Simulation summary

## GaAlN2 (P3m1), (11-20) surface
r²SCAN+rVV10 results
surface formation energy: 2.4 J/m2

## Zr2InN (P63/mmc), (10-10) surface
PET-MAD results
ΔE_ads of undissociated N2 (relaxed and computed with an ML potential): -0.87 eV

## triclinic BaAl2GeS6 (P1)
HSE06 results
theoretical lowest direct bandgap: 4.00 eV
theoretical band-gap energy (incl. SOC): 3.88 eV

## MoZn7 (Fm-3m), (110) surface
PBEsol results
work function Φ: 4.4 eV